Computed values

Gd2BiO2 (space group No. 139), (101)-oriented surface, 3.7 Å film by PBEsol → magnetization M 2.75 Bohr magnetons per atom
VSnS4 (space group No. 10) by LDA → magnetization M 0.09 Bohr magnetons per atom
tetragonal Fe2As (space group P4/nmm) by PBE → magnetization M 1.12 Bohr magnetons per atom
Ba2ZrMnO6 (space group P4/mmm) by PBEsol (remark: not the ground state) → magnetization M 0.30 Bohr magnetons per atom
Fe3Co2Pt (space group P4/mmm), (110) surface, 5.9 Å film by PBE → magnetization M 2.10 Bohr magnetons per atom
Fe2PBr (space group No. 99), two-dimensional crystal, 4 layers by LDA → magnetization M 1.12 Bohr magnetons per atom
HfZrFe4 (space group No. 187) by PBE → magnetization M 0.93 Bohr magnetons per atom
VSnS2Se2 (space group C2/m), sheet, 2 layers by LDA → magnetization M 0.06 Bohr magnetons per atom
HfCoNiSi2 (space group No. 119) by LDA → magnetization M 0.00 Bohr magnetons per atom
CoFe (space group No. 65), (100)-oriented surface, 5.6 Å film by PBEsol → magnetization M 2.29 Bohr magnetons per atom
iron palladium (FePd) (space group No. 166), (11-20)-oriented surface, 6.7 Å film by LDA → magnetization M 1.64 Bohr magnetons per atom
MnZnS2, thin (110)-oriented layer, about 7 Å thick ({100} on the underlying cubic axes), with Ba for the outermost Mn by HSE06 → magnetization M 0.38 Bohr magnetons per atom
cobalt disilicide (CoSi2), thin (111)-oriented layer, about 9 Å thick, with Fe for the outermost Si by optB88-vdW → magnetization M 0.68 Bohr magnetons per atom
Cr3CoS4Br4, two-dimensional crystal by PBEsol → magnetization M 0.75 Bohr magnetons per atom
NiFe (space group No. 166), (11-20)-oriented surface, 4.9 Å film by PBEsol → magnetization M 1.70 Bohr magnetons per atom
ZrTiFe2H2 (space group No. 38), (010)-oriented surface, 9.0 Å film by r2SCAN (remark: doubtful) → magnetization M 0.33 Bohr magnetons per atom